DFT results

[r²SCAN] PbNi₂F₉ (space group P321): mass density = 5.42 g/cm^3, formation energy ΔEcp relative to the most competing phases = 46 meV atom⁻¹, cohesive energy of the solid = 3.71 eV/atom